DFT results

crystal; space group; system; method; remark; result
O-covered Mo(110) (0.50 ML, threefold sites, 2×1); -; "C atom (bonded to F and 2 C; one of 2 alike) of intact adsorbed hexafluorobutadiene, θ = 0.89 nm⁻²"; r2SCAN ΔSCF on r2SCAN+rVV10 geometries; "its lab check passed, but had no case like this; a bond of the surface opens"; BE(C 1s) relative to the Fermi edge with single-line experimental calibration 286.24 eV
Cr(acac)3 adsorbed on α-cristobalite SiO2(101) with 4.9 single silanols per nm²; -; coverage 0.61 per nm², intact; RPBE-D3//r2SCAN+rVV10; the same calculation in r2SCAN+rVV10 missed its lab check; adsorption energy E_ads (negative = exothermic) -1.24 eV
bare non-crystalline InGaZnO4; -; "C atom (bonded to H, N and 2 C; one of 2 alike) of intact adsorbed SiH3(NiPr2), θ = 0.86 nm⁻²"; PBEsol ΔSCF on r2SCAN+rVV10 geometries; "not checked against measurements; one small patch, and a learned potential made the glass; partly dissociated, with a bond stretched by over 18%; at best metastable, as a reacted form is lower; a bond of the surface opens"; core-level C 1s binding-energy shift (relative to C bonded to H, N and 2 C in gaseous SiH3(NiPr2)) 0.57 eV
monoclinic hafnium oxide; P21/c; Co at the Hf position, total spin moment of 3 μB in the +2 charge state and 2 μB in the +1 charge state, with a metastable structure in the +2 charge state; DFT-r2SCAN; "the same atoms are lower as another defect; the spin is unsure; one charge would lose its carrier to a band; such energies were too low in their lab check"; vertical PL energy, conduction band electron captured by the defect at q = +2 4.14 eV
the reaction RuH2* → RuH* + H* on Ru(0001); -; -; r2SCAN+rVV10//rev-vdW-DF2; this method puts whole depositions too far uphill; ΔE of reaction with adsorbates at infinite separation -0.15 eV
the gas-phase dissociative electron attachment e⁻ + GaBr2I → GaBr2 + I⁻; -; -; PBE0-D3(BJ)//ωB97X-D3(BJ); not checked against measurements; thermochemical threshold at 0 K -0.13 eV
the aqueous reaction HF + Ga(OH)2(OGaF2(H2O))(H2O) → GaF3(H2O) + Ga(OH)3(H2O); -; undissociated molecules at 1 mol/L in pure water, no explicit solvent; r2SCAN-D4/SMD//B3LYP-D4; "checked against only a few measurements; the continuum hydrates HF too weakly"; Gibbs free energy of reaction at 25 °C 7.3 kJ/mol
the reaction 2 NH* → NH2* + N* on Hf/N-terminated HfN(100); -; -; harmonic transition-state theory on RPBE//rev-vdW-DF2; "the program warned about an electronic state; a lower minimum lies just before the saddle"; "log10 of the site-normalized forward rate constant in s⁻¹ at unit coverages, 200 °C 0.9; log10 of the site-normalized forward rate constant in s⁻¹ at unit coverages, 300 °C 2.7; log10 of the site-normalized forward rate constant in s⁻¹ at unit coverages, 400 °C 4.1"
Si(100)-(2×1), with one NH2 and one H on each dimer, and every NH2 on the same side of the row; -; recoil ejection of H from the surface, outermost H atom with 1 H-N bond to the surface, recoil along the outward surface normal, 1.18 nm² cell, 0 K; r2SCAN molecular dynamics; this method missed its lab check on differences between elements' cohesive energies; "threshold recoil energy 5.30 eV; threshold recoil energy / frozen-atom removal energy 1.14"
loss of a C atom from COH* to the Ni(111) surface, leaving OH* + C*; -; -; r2SCAN+rVV10//rev-vdW-DF2; not checked against measurements; ΔE of reaction with adsorbates at infinite separation 0.00 eV
the gas-phase dissociative electron attachment e⁻ + Rh(SiH3)(CO) → Rh(CO) + SiH3⁻; -; -; B2GP-PLYP-D3(BJ)//ωB97X-D3(BJ); not checked against measurements; thermochemical threshold at 0 K 1.82 eV
reaction Mo((CH3)3CN)2(N(CH3)2)2(NH3)* → Mo((CH3)3CN)2(HN(CH3)2)(N(CH3)2)(NH2)* on Mo/N-terminated β-Mo2N(001); -; -; RPBE//rev-vdW-DF2; "the program warned about an electronic state; only an estimate, as no saddle converged; further bonds break past the saddle"; transition-state energy relative to the adsorbed reactant 1.08 eV
the reaction cyclo[CCHCH2CHCHCH]* → cyclo[CCHCHCHCHCH]* + H* on Co(0001); -; -; harmonic transition-state theory on optB88-vdW//rev-vdW-DF2; the same calculation in rev-vdW-DF2 missed its lab check on barriers; "log10 of the forward rate constant in s⁻¹ at 200 °C 6.5; log10 of the forward rate constant in s⁻¹ at 300 °C 7.7; log10 of the forward rate constant in s⁻¹ at 400 °C 8.5; log₁₀(k_−1/s⁻¹), reverse step, per site with θ = 1 for each reacting adsorbate, T = 300 °C 2.7"
fluorinated α-Al2O3(0001), with 15.3 bridging F per nm², after replacing 2.2 O per nm² by 2 F each; -; removal of one surface atom as AlF3(g), 1.37 nm² cell; rev-vdW-DF2//r2SCAN+rVV10; "not checked against measurements; a rebuilt layer, which a real surface needn't reach; an upper bound"; removal energy of the most easily removed site found, with surface species providing any ligands 2.83 eV
aluminum (111) surface, bare before adsorption, with 10.9 × 10¹⁴ S atoms/cm² adsorbed; -; reaction H2S(g) → S(surface) + H2(g), 0.83 nm² slab cell; rev-vdW-DF2//r2SCAN+rVV10; "r2SCAN+rVV10 missed its lab check; a rebuilt layer, which a real surface needn't reach"; ΔE_r averaged over coverage from 0 to this value -1.78 eV
H-terminated 4H-SiC(0001) (one H per surface Si atom); -; reaction RuO4 → RuO3(H)* + O(H)* (in which its Ru-O bond parts, with what it took from the surface in brackets), in-plane cell area 0.98 nm²; HSE06-D3(BJ)//r2SCAN+rVV10; "r2SCAN+rVV10 missed its lab check on barriers; on the hexagonally stacked one of this polytype's two terraces"; "reaction barrier from the adsorbed state 0.45 eV; apparent barrier (transition state vs. separated reactants) 0.06 eV; largest E_a from a path minimum 1.85 eV"